the gas-phase ion-pair formation e⁻ + WF5(NEtMe) → WF5⁻ + NEtMe⁺ (rearranged) + e⁻ was studied in PBE0-D3(BJ)//ωB97X-D3(BJ) (remark: not checked against measurements), where its thermochemical threshold at 0 K equals 6.07 eV.

Within RPBE//r2SCAN+rVV10, the etch step *NbCl3 + *Cl → NbCl4(g) (the Nb is an adatom, and takes Cl from the terrace) on Nb(110) + 3.3 Cl nm⁻² (terrace) (surface area of 1.23 nm² per cell) (remark: not checked against measurements; the open-shell product is less sure) is found to have an overall reaction energy to the desorbed products of 3.07 eV and a desorption energy (E_des) of the gas-phase product of 2.88 eV.